Task: estimate the r²SCAN with HSE06 band edges result for a Zr₂Pd/Ga₂AsP(001) stack (remark: this method failed its lab check).
Answer: electron injection barrier 0.81 eV and hole injection barrier 0.99 eV

Q: What does r²SCAN+rVV10 with HSE06 band edges give for Bi₂GeO₅(100) (Cmc2₁) contacted by HfGe₂(010) (Cmcm) (remark: this method failed a lab check: a barrier's change between two metals on one substrate)?
A: The electron injection barrier is 0.66 eV.

Task: estimate the r²SCAN+rVV10 with HSE06 band edges result for MgF₂(100) (P4₂/mnm) contacted by NbAs(001) (I4₁md) (remark: this method failed a lab check: a barrier's change between two metals on one substrate).
Answer: electron injection barrier 2.55 eV

Task: estimate the r²SCAN+rVV10 with HSE06 band edges result for Au(111) on LiTaO3(11−20) (lithium niobate structure).
Answer: electron injection barrier 1.80 eV

Task: estimate the r²SCAN+rVV10 with HSE06 band edges result for monolayer BiOBr on Nb(110) (remark: this method failed a lab check: a barrier's change between two contacts, against spectra).
Answer: electron injection barrier -0.755 eV

Q: What does r²SCAN+rVV10 with HSE06 band edges give for La₂SiO₅(100) (P2₁/c) contacted by TbZn(110) (Pm3̄m) (remark: this method failed a lab check: a barrier's change between two metals on one substrate; 4f levels left out)?
A: The electron injection barrier is 1.47 eV.

Task: estimate the r²SCAN+rVV10 with HSE06 band edges result for Bi₂Te₃(0001) (R3̄m) contacted by TaS₂(0001) (P6₃/mmc) (remark: this method failed a lab check: a barrier's change between two metals on one substrate).
Answer: electron injection barrier 0.16 eV and hole injection barrier -0.08 eV

Q: What does r²SCAN with HSE06 band edges give for Pt on Ga2AsSb(001) (remark: this method failed a lab check: a barrier's change between two contacts on one III–V crystal; this method failed a lab check: a barrier's change between two nitrides or other such compounds on Si or Ge)?
A: The electron injection barrier is 0.25 eV and the hole injection barrier is 0.16 eV.

Q: What does r²SCAN+rVV10 with HSE06 band edges give for the Pd(111)/1L BiOI contact (remark: this method failed a lab check: a barrier's change between two contacts, against spectra)?
A: The electron injection barrier is -0.328 eV.

Task: estimate the r²SCAN+rVV10 with HSE06 band edges result for Bi₁₂SiO₂₀(100) (I23) contacted by LaSe(100) (Fm3̄m) (remark: this method failed a lab check: a barrier's change between two metals on one substrate).
Answer: electron injection barrier 0.07 eV

Task: estimate the r²SCAN+rVV10 with HSE06 band edges result for the Zn(101̄0)/1L Bi₂Te₃ contact (remark: this method failed a lab check: a barrier's change between two contacts, against spectra).
Answer: electron injection barrier -0.78 eV and hole injection barrier 1.218 eV

Q: What does r²SCAN with HSE06 band edges give for a LaZn/Si(110) stack (remark: this method failed its lab check)?
A: The electron injection barrier is 0.48 eV.

Q: What does r²SCAN+rVV10 with HSE06 band edges give for the Mo(100)/1L Bi₂Se₃ contact (remark: the sheet didn't stay whole; this method failed a lab check: a barrier's change between two contacts, against spectra)?
A: The electron injection barrier is -0.576 eV.

Q: What does r²SCAN+rVV10 with HSE06 band edges give for GeSb₂Te₄(0001) (R3̄m) contacted by MoO₂(101̄) (P2₁/c) (remark: this method failed a lab check: a barrier's change between two metals on one substrate)?
A: The electron injection barrier is 0.31 eV and the hole injection barrier is -0.19 eV.

Task: estimate the r²SCAN+rVV10 with HSE06 band edges result for FeSe₂(010) (Pnnm) contacted by W₂C(010) (Pbcn) (remark: this method failed a lab check: a barrier's change between two metals on one substrate).
Answer: electron injection barrier 0.75 eV and hole injection barrier 0.80 eV

Task: estimate the r²SCAN+rVV10 with HSE06 band edges result for PbS(100) (Fm3̄m) contacted by MoC(101̄0) (P6̄m2) (remark: this method failed a lab check: a barrier's change between two metals on one substrate).
Answer: electron injection barrier 0.14 eV

Q: What does r²SCAN+rVV10 with HSE06 band edges give for the Ti(101̄0)/1L Bi₂Te₃ contact (remark: the sheet didn't stay whole; this method failed a lab check: a barrier's change between two contacts, against spectra)?
A: The electron injection barrier is -0.718 eV and the hole injection barrier is 1.156 eV.

Task: estimate the r²SCAN+rVV10 with HSE06 band edges result for Bi₂SiO₅(100) (Cmc2₁) contacted by ZrTe(101̄0) (P6̄m2) (remark: this method failed a lab check: a barrier's change between two metals on one substrate).
Answer: electron injection barrier 0.78 eV

Task: estimate the r²SCAN with HSE06 band edges result for an AuIn₂/ZnO(101̄0) stack (remark: this method failed its lab check).
Answer: electron injection barrier 0.06 eV

Task: estimate the r²SCAN+rVV10 with HSE06 band edges result for a film of CuPd(110) on LaGaO₃(010).
Answer: electron injection barrier 2.54 eV

Task: estimate the r²SCAN+rVV10 with HSE06 band edges result for I4/mcm Ta2Ni(101) on Pm-3m CsPbF3(100) (remark: this method failed a lab check: a barrier's change between two metals on one substrate).
Answer: electron injection barrier 1.93 eV

Q: What does r²SCAN+rVV10 with HSE06 band edges give for monolayer Bi2Te3 on TiTe2 (remark: this method failed a lab check: a barrier's change between two contacts, against spectra)?
A: The electron injection barrier is -0.212 eV and the hole injection barrier is 0.65 eV.

Q: What does r²SCAN+rVV10 with HSE06 band edges give for the WSi₂(110)/1L BiOBr contact (remark: this method failed a lab check: a barrier's change between two contacts, against spectra)?
A: The electron injection barrier is -0.638 eV.

Q: What does r²SCAN with HSE06 band edges give for a Re/InGaAs₂(001) stack (remark: this method failed a lab check: a barrier's change between two contacts on one III–V crystal; this method failed a lab check: a barrier's change between two nitrides or other such compounds on Si or Ge)?
A: The electron injection barrier is 0.13 eV and the hole injection barrier is 0.39 eV.